We ran HSE06 hybrid DFT on C on Ge's site next to a vacancy of Ge in diamond-cubic Ge (Fd-3m) (at the measured lattice, charge -2, spin 1, about Cs symmetry, nucleus: Ge with 4 Ge at 2.46 to 2.52 Å, 4.87 Å from the atom with the most spin, mean of 2 alike) (remark: the isotropic part lacks core polarization) and found that its smallest-magnitude principal value of the ⁷³Ge hyperfine tensor is -11.7 MHz, its principal HFCC A(⁷³Ge), intermediate in magnitude is -12.3 MHz and its ⁷³Ge principal hyperfine coupling constant (largest in magnitude) is -17.3 MHz. We ran HSE06 hybrid DFT on Tc_Ge in rutile germanium dioxide (P4₂/mnm, no. 136) (charge -1, spin 1, about D2h symmetry, nucleus: Ge with 6 O at 1.83 to 1.93 Å, 2.9 Å from the atom with the most spin, mean of 2 alike) (remark: the isotropic part lacks core polarization) and found that its smallest-magnitude principal value of the ⁷³Ge hyperfine tensor is 4.60 MHz, its principal HFCC A(⁷³Ge), intermediate in magnitude is 4.77 MHz and its ⁷³Ge principal hyperfine coupling constant (largest in magnitude) is 4.95 MHz. We ran HSE06 hybrid DFT on a Sn_Si-Ge_Si pair in α-quartz silica (P3₂21, no. 154) (charge -1, spin 1/2, about C1 symmetry, nucleus: Ge with 4 O at 1.71 to 1.75 Å, part of the defect, 3.0 Å from the atom with the most spin) (remark: a lower, rearranged state exists; the isotropic part lacks core polarization) and found that its smallest-magnitude principal value of the ⁷³Ge hyperfine tensor is 2.56 MHz, its principal HFCC A(⁷³Ge), intermediate in magnitude is 2.71 MHz and its ⁷³Ge principal hyperfine coupling constant (largest in magnitude) is 3.46 MHz. When a Ge_Al-C_O pair in alpha-alumina (charge +1, spin 1, about C1 symmetry, nucleus: Ge with 1 C at 1.86 Å and 5 O at 1.86 to 2.03 Å, part of the defect, 1.86 Å from the atom with the most spin) is calculated with HSE06 hybrid DFT (remark: the isotropic part lacks core polarization), the smallest-magnitude principal value of the ⁷³Ge hyperfine tensor is 20.6 MHz, the principal HFCC A(⁷³Ge), intermediate in magnitude is 21.0 MHz and the ⁷³Ge principal hyperfine coupling constant (largest in magnitude) is 22.2 MHz. When Y_Si in zinc-blende SiGe (F4̄3m, no. 216) (an ordered alloy, charge 0, spin 1/2, about Cs symmetry, nucleus: Ge with 4 Si at 2.39 to 2.42 Å, 3.19 Å from the atom with the most spin, mean of 2 alike) is calculated with HSE06 hybrid DFT (remark: sensitive to the k-mesh; rough, as it's sensitive to the k-mesh; the isotropic part lacks core polarization), the smallest-magnitude principal value of the ⁷³Ge hyperfine tensor is -9.64 MHz, the principal HFCC A(⁷³Ge), intermediate in magnitude is -10.2 MHz and the ⁷³Ge principal hyperfine coupling constant (largest in magnitude) is -12.8 MHz.